DFT results

loss of the cyclo-CCHCHCHCH ligand from Rh(cyclo-CCHCHCHCH)(C$_{2}$H$_{4}$)$_{2}$* to the Rh(211) surface, leaving Rh(C$_{2}$H$_{4}$)$_{2}$* by optB88-vdW//rev-vdW-DF2 (remark: this method puts whole depositions too far uphill; a pose with a barely broken bond is lower) -> energy change of the surface reaction, each species adsorbed on its own -0.10 eV
reaction Ru(Me-amd)2* + O* → Ru(CH3NC(CH3)NCH2)(Me-amd)* + OH* on Ru(0001), Me-amd: N,N'-dimethylacetamidinate by optB88-vdW//rev-vdW-DF2 (remark: this method puts whole depositions too far uphill) -> energy change of the surface reaction, each species adsorbed on its own 0.36 eV
the reaction Pt(MeCp)(CH3)3* → Pt(MeCp)(CH2)(CH3)2* + H* on Pt(111) by RPBE//rev-vdW-DF2 (remark: this method puts whole depositions too far uphill) -> energy change of the surface reaction, each species adsorbed on its own -0.49 eV
dissociation step *CHCCH → *CHC + *CH on the (100) facet of TiN terminated by both N and Ti by r2SCAN+rVV10//rev-vdW-DF2 (remark: not checked against measurements) -> energy change of the surface reaction, each species adsorbed on its own 1.33 eV
the reaction CH3CCH* → CH3CC* + H* on Al/Ir-terminated IrAl(110) by optB88-vdW//rev-vdW-DF2 (remark: not checked against measurements) -> energy change of the surface reaction, each species adsorbed on its own 0.54 eV
Cu$_{2}$O(100) slab with 5.6 bridge-bonded OH per nm² (native Cu oxide model), reaction O-H* + HfCp(NMe2)3 → O-Hf(C5H5)(NMe2)2* + HNMe2 (HfCp(NMe2)3 = (cyclopentadienyl)tris(dimethylamido)hafnium), in-plane cell area 1.43 nm² by rev-vdW-DF2//r2SCAN+rVV10 (remark: not checked against measurements) -> final-state energy with products adsorbed, relative to reactants at infinite separation -1.43 eV, reaction energy from the separated reactants to the separated products -1.33 eV, byproduct desorption energy, E$_{des}$ 0.11 eV
conversion of adsorbed WF$_{6}$ and adsorbed SiCl$_{3}$ into adsorbed WF$_{5}$ and adsorbed SiCl$_{3}$F on Si-terminated tetragonal WSi$_{2}$(112) by RPBE//rev-vdW-DF2 (remark: this method puts whole depositions too far uphill) -> energy change of the surface reaction, each species adsorbed on its own 0.17 eV
dissociation of adsorbed CH$_{3}$NH into adsorbed CH$_{2}$NH and H on Cu(111) by RPBE//rev-vdW-DF2 (remark: not checked against measurements) -> energy change of the surface reaction, each species adsorbed on its own 0.36 eV
HF* + * → F* + H* on Mo(110), with * a surface site by optB88-vdW//rev-vdW-DF2 (remark: not checked against measurements) -> energy change of the surface reaction, each species adsorbed on its own -1.73 eV
Co(0001) with a terrace Cl density of 1.2 per nm², etch step *Co + *Cl → CoCl(g) (the Co is an adatom, and takes Cl from the terrace), 0.84 nm² slab cell by RPBE//r2SCAN+rVV10 (remark: not checked against measurements) -> surface reaction energy before product desorption 0.15 eV
cleavage of oxygen from surface-bound MoOI$_{3}$, with MoI$_{3}$ and O both staying adsorbed, on Mo$_{3}$Si(110) terminated by silicon by r2SCAN+rVV10//rev-vdW-DF2 (remark: this method puts whole depositions too far uphill) -> energy change of the surface reaction, each species adsorbed on its own -0.06 eV
W (110), bare, reaction SiMe2(nBu)(NMe2) → C8H20NSi* + H* (by C-H scission; SiMe2(nBu)(NMe2) = butyl(dimethylamino)dimethylsilane), in-plane cell area 1.13 nm² by RPBE//r2SCAN+rVV10 (remark: not checked against measurements) -> ΔE$_{rxn}$ (separated reactants → adsorbed products, surface annealed) -0.14 eV
hydroxylated HfO$_{2}$ (monoclinic) ($\bar{1}$11), 2.3 terminal + 2.3 bridging OH/nm^2, reaction O-Hf(NEtMe)3* + O → O-Hf(NEtMe)2(NMeCHMe)* + OH (hydrogen abstraction by a radical; following O-H* + Hf(NEtMe)4 → O-Hf(NEtMe)3* + HNEtMe; the grafted Hf is bonded to two O of the surface), in-plane supercell area 1.31 nm² by r2SCAN+rVV10 (remark: not checked against measurements) -> reaction energy from separated reactants to separated products -0.77 eV, reaction energy from separated reactants to separated products, best site found -0.83 eV
amorphous SiO2 with 4.1 OH per nm², reaction O-H* + Hf(NO3)4 → O-Hf(NO3)3* + HNO3 at a full inhibitor layer of bis(dimethylamino)dimethylsilane (bound by SiMe2(NMe2)2 + H* → SiC4H12N* + C2H7N; 2.1 per nm²), 1.45 nm² cell by optB88-vdW//r2SCAN+rVV10 (remark: not checked against measurements; one patch of a glass that a learned potential made; the slab has a lower form) -> reaction energy from the separated reactants to the separated products 0.52 eV
dissociation step *SiH$_{3}$SiH$_{2}$SiH$_{2}$ → *SiH$_{3}$SiH$_{2}$ + *SiH$_{2}$ on the (100) facet of CoSi terminated by both Co and Si by rev-vdW-DF2 (remark: not checked against measurements; an adsorbate has partly split) -> energy change of the surface reaction, each species adsorbed on its own 0.03 eV
amorphous Si3N4 with 4.3 NH2 and 4.3 NH per nm², reaction N-H* + MoCl5 → N-MoCl4* + HCl, 1.16 nm² cell by HSE06-D3(BJ)//r2SCAN+rVV10 (remark: not checked against measurements; its edge-sharing tetrahedra may be unusually reactive; one patch of a glass that a learned potential made; the adsorbed by-product has given its proton to another atom; the slab has a lower form) -> final-state energy with products adsorbed, relative to reactants at infinite separation -1.39 eV, byproduct desorption energy, E$_{des}$ 0.50 eV
reaction Ir(Cp)* → Ir* + (Cp)* on Ir(111) precovered with 5.8 O per nm², slab cell with a surface area of 1.03 nm² by r2SCAN+rVV10//rev-vdW-DF2 (remark: this method puts whole depositions too far uphill) -> energy change of the surface reaction, each species adsorbed on its own 0.43 eV
Si(100)-(2×1), with one Br on each dimer atom, etch step (*Si)SiBr3 → *SiBr + SiBr2(g) (SiBr2 leaving; once the site has reacted with 2 HBr), 1.18 nm² cell by r2SCAN+rVV10 (remark: not checked against measurements; includes the strain of a crowded layer) -> surface reaction energy before product desorption 0.11 eV
bare Nb(110) facet, reaction SiMe3(NMe2) → SiMe3* + NMe2* (dissociative adsorption), in-plane supercell area 1.23 nm² by RPBE//r2SCAN+rVV10 (remark: not checked against measurements) -> reaction energy ΔE, separated reactants → product -0.10 eV
Si$_{0.5}$Ge$_{0.5}$(100)-(2×1), with one Cl on each dimer atom, etch step (*Si)SiCl3 → *SiCl + SiCl2(g) (SiCl2 leaving; once the site has reacted with 2 HCl), 1.22 nm² slab cell by ωB97M-V//r2SCAN+rVV10 (remark: not checked against measurements; includes the strain of a crowded layer; one random arrangement of the alloy) -> surface reaction energy before product desorption 1.09 eV
dissociation of cyclo[CH(SiH$_{3}$)CHCHCHCH]* into cyclo[CH(SiH$_{2}$)CHCHCHCH]* and H* on Si-terminated C54-TiSi$_{2}$(111) by rev-vdW-DF2 (remark: not checked against measurements) -> energy change of the surface reaction, each species adsorbed on its own -0.33 eV
surface step TiI4* + H* ⟶ TiI3* + HI* on Al3Ti(110) terminated by Al by rev-vdW-DF2 (remark: this method puts whole depositions too far uphill) -> energy change of the surface reaction, each species adsorbed on its own 1.34 eV
amorphous Ta$_{2}$O$_{5}$ surface with 4.7 OH groups per nm² on which MoCl$_{5}$ has dissociated into adsorbed MoCl$_{4}$ and Cl (one O atom moves from the surface to Mo as the product relaxes), reaction MoOCl4* + H2 → MoHCl4(OH)*, in-plane cell area 1.27 nm² by optB88-vdW//r2SCAN+rVV10 (remark: not checked against measurements; one patch of a glass that a learned potential made; the precursor's own reaction is doubtful; the reference surface relaxed to a lower form; the slab has a lower form) -> final-state energy with products adsorbed, relative to reactants at infinite separation 0.92 eV
reaction OH* → H* + O* on Mo/N-terminated β-Mo2N(001) by rev-vdW-DF2 (remark: not checked against measurements) -> energy change of the surface reaction, each species adsorbed on its own -0.36 eV